At the r2SCAN+D3(BJ)-ATM+SOC level, a neutral native nitrogen interstitial (N<sub>i</sub>) in monoclinic Al<sub>6</sub>NAsSb<sub>4</sub> in C2, monoclinic (calculated in a cell of 36 atoms) shows a computed energy of the lowest unoccupied state relative to the highest occupied state of 0.000 eV.